Calculated properties

crystal	space group	method	theoretical band gap [eV]	observed
LiSbTeO6	R3, #146	DFT-HSE06	3.22	-
strontium zinc oxide (SrZn2O3)	Cmc21, #36	DFT-HSE06	3.31	-
zinc-blende InP	F-43m	DD-r²SCANH with spin-orbit coupling	1.53	band gap = 1.35 eV (sphalerite, at Γ)
intermetallic Ti3PdZn2	Pmmm, #47	DFT-r2SCAN	0.00	-
Pb3CrO6	Cmc21	DFT-HSE06	2.39	-
ZrCu2Zn	Fm-3m	DFT-r2SCAN	0.00	-
cesium silicofluoride (Cs2SiF6)	Fm-3m, #225	r²SCAN+rVV10	8.15	-
lead magnesium selenide (PbMg26Se27)	Fm-3m, #225	B3LYP	3.11	-
zinc nickel tin oxide (Zn7Ni8SnO16)	R-3m, #166	DFT-HSE06	1.49	-
yttrium metaborate (YB3O6)	C2/c, #15	r²SCAN+rVV10	6.26	-
lead nickel sulfide (Pb15NiS48)	P1, #1	DFT-HSE06	1.11	-
9R-barium manganese trioxide	R-3m, #166	DFT-HSE06	3.59	-
Ga4AsP3	P-43m	DFT-HSE06	1.95	GaP0.75As0.25 (alloy, F-43m): band gap = 2.12 eV (300 K, indirect, single-crystal epitaxial film, optical measurement)
AlGeTe3	P-31m	HSE06+D3	1.35	-
Ge3As2Se6	R-3m, #166	DFT-HSE06	0.60	-
RhIn15Te8S16	Cm, #8	HSEsol	1.27	-